Q: What does ωB97M-V/SMD//B3LYP-D4 give for the aqueous cleavage of the B-N bond of B(NH2)2-NHB(NH2)2 (a cluster model of boron nitride) by HF with H3O⁺ (3 further explicit waters, etchant at 1 mol/L, its parts already together, associative path) (remark: this method missed its lab check)?
A: The ΔG(INT4) vs. separated reactants (adduct, 25 °C) is -81.9 kJ mol⁻¹, the free energy of TS5 (B-N bond breaking) at 25 °C with respect to the separated reactants is -30.8 kJ mol⁻¹ and the Gibbs free energy of the product complex relative to the separated reactants at 25 °C is -137.4 kJ mol⁻¹.